Crystal; Symmetry; Functional; Result
Mg5ZnTe3Se3; R3; PET-OMat-S+D3(BJ) (machine-learned potential); "c44 11.87 GPa; frequency of the highest optical mode at Γ in the computed cell 298.6 cm^-1; Poisson's ratio νH in the Hill approximation 0.359; polycrystalline P-wave velocity 3.955 km/s; polycrystalline shear wave velocity 1.856 km/s; Debye temperature from elastic constants 203.4 K"
CaRu2GeAs; I4mm; PET-OMat-S (machine-learned potential); "c44 47.45 GPa; Poisson's ratio νH in the Hill approximation 0.265; polycrystalline P-wave velocity 5.050 km/s; polycrystalline shear wave velocity 2.855 km/s; Debye temperature from elastic constants 357.8 K"
Ti7NbC4; R3m; GFN1-xTB (tight binding); "c44 88.88 GPa; Poisson's ratio νH in the Hill approximation 0.306; polycrystalline P-wave velocity 7.600 km/s; polycrystalline shear wave velocity 4.021 km/s; Debye temperature from elastic constants 585.0 K"
SrMgPdGe2; I-4m2; PET-MAD-S 1.6 (machine-learned potential); "c44 47.04 GPa; Poisson's ratio νH in the Hill approximation 0.263; polycrystalline P-wave velocity 4.452 km/s; polycrystalline shear wave velocity 2.525 km/s; Debye temperature from elastic constants 303.6 K"